First-principles data

[r2SCAN+U] Mg3Ni5O8 (space group R-3m, rhombohedral): constant-volume specific heat (Cv, 298 K) = 0.630 J g⁻¹ K⁻¹
[r2SCAN+rVV10] ZnBeTe2 (space group Pmc2_1, orthorhombic): constant-volume specific heat (Cv, 298 K) = 0.272 J g⁻¹ K⁻¹
[DFT (r2SCAN)] CuAlSeS (space group I2_12_12_1, orthorhombic): constant-volume specific heat (Cv, 298 K) = 0.442 J g⁻¹ K⁻¹
[r2SCAN+rVV10] Rb6IBr5 (space group C2/m): constant-volume specific heat (Cv, 298 K) = 0.285 J g⁻¹ K⁻¹
[DFT (r2SCAN)] CuWO3F2 (space group P2_1/m, monoclinic): constant-volume specific heat (Cv, 298 K) = 0.405 J g⁻¹ K⁻¹
[r2SCAN+rVV10] SrZrSe3 (space group Pnma, orthorhombic): constant-volume specific heat (Cv, 298 K) = 0.288 J g⁻¹ K⁻¹
[DFT (r2SCAN)] La2P3N7 (space group C2/c, monoclinic): constant-volume specific heat (Cv, 298 K) = 0.395 J g⁻¹ K⁻¹
[DFT (r2SCAN)] SrCu2F8 (space group I-4, tetragonal): constant-volume specific heat (Cv, 298 K) = 0.614 J g⁻¹ K⁻¹
[DFT (r2SCAN)] scheelite-type LiScF4: constant-volume specific heat (Cv, 298 K) = 0.943 J g⁻¹ K⁻¹
[r2SCAN+U] BaNi(SeO4)2 (space group R-3, rhombohedral): constant-volume specific heat (Cv, 298 K) = 0.460 J g⁻¹ K⁻¹
[r2SCAN+rVV10] Ba3GeS5 (space group Pnma, orthorhombic): constant-volume specific heat (Cv, 298 K) = 0.323 J g⁻¹ K⁻¹
[r2SCAN+U] NaFe3(SO4)2(OH)6 (space group C2, monoclinic): constant-volume specific heat (Cv, 298 K) = 0.799 J g⁻¹ K⁻¹
[DFT (r2SCAN)] PdPt2F9 (space group C2, monoclinic): constant-volume specific heat (Cv, 298 K) = 0.376 J g⁻¹ K⁻¹
[r2SCAN+rVV10] ordered CdSe0.25S0.75 (space group Pmn2_1, orthorhombic): constant-volume specific heat (Cv, 298 K) = 0.299 J g⁻¹ K⁻¹
[DFT (r2SCAN)] Cd4Al6O12Te (space group I-43m): constant-volume specific heat (Cv, 298 K) = 0.440 J g⁻¹ K⁻¹
[DFT (r2SCAN)] PrBO3 (space group Pnma): constant-volume specific heat (Cv, 298 K) = 0.413 J g⁻¹ K⁻¹
[r2SCAN+U+rVV10] Ge2WF8 (space group P-1, triclinic): constant-volume specific heat (Cv, 298 K) = 0.488 J g⁻¹ K⁻¹
[DFT (r2SCAN)] Rb2Li14Pb3O14 (space group Immm, orthorhombic): constant-volume specific heat (Cv, 298 K) = 0.562 J g⁻¹ K⁻¹
[DFT (r2SCAN)] Sm2(CN2)3 (space group C2/m): constant-volume specific heat (Cv, 298 K) = 0.429 J g⁻¹ K⁻¹
[DFT (r2SCAN)] Cs2LiPO4 (space group Cmc2_1, orthorhombic): constant-volume specific heat (Cv, 298 K) = 0.401 J g⁻¹ K⁻¹
[DFT (r2SCAN)] Sc3AlO6 (space group R-3, rhombohedral): constant-volume specific heat (Cv, 298 K) = 0.700 J g⁻¹ K⁻¹
[r2SCAN+U] Zn2CoWO6 (space group R3): constant-volume specific heat (Cv, 298 K) = 0.414 J g⁻¹ K⁻¹
[r2SCAN+U+rVV10] NiMn2O8 (space group P-3, trigonal): constant-volume specific heat (Cv, 298 K) = 0.648 J g⁻¹ K⁻¹
[r2SCAN+rVV10] Mg4MnTe4Se (space group I-4, tetragonal): constant-volume specific heat (Cv, 298 K) = 0.316 J g⁻¹ K⁻¹
[r2SCAN+rVV10] Sr2AuP (space group P2_1/m, monoclinic): constant-volume specific heat (Cv, 298 K) = 0.240 J g⁻¹ K⁻¹
[r2SCAN+U] Ag2NiF4 (space group Pbam): constant-volume specific heat (Cv, 298 K) = 0.447 J g⁻¹ K⁻¹
[DFT (r2SCAN)] ZnCO3 (space group Pnma): constant-volume specific heat (Cv, 298 K) = 0.625 J g⁻¹ K⁻¹
[DFT (r2SCAN)] BaBe(PO4)F (space group Cc, monoclinic): constant-volume specific heat (Cv, 298 K) = 0.501 J g⁻¹ K⁻¹
[DFT (r2SCAN)] Ga5P3Se2S (space group Pmm2): constant-volume specific heat (Cv, 298 K) = 0.389 J g⁻¹ K⁻¹
[DFT (r2SCAN)] BaSnF6 (space group R-3, rhombohedral): constant-volume specific heat (Cv, 298 K) = 0.460 J g⁻¹ K⁻¹
[r2SCAN+rVV10] Ba2GeTe2S2 (space group P21/m): constant-volume specific heat (Cv, 298 K) = 0.248 J g⁻¹ K⁻¹
[DFT (r2SCAN)] monazite-type CaSO4: constant-volume specific heat (Cv, 298 K) = 0.723 J g⁻¹ K⁻¹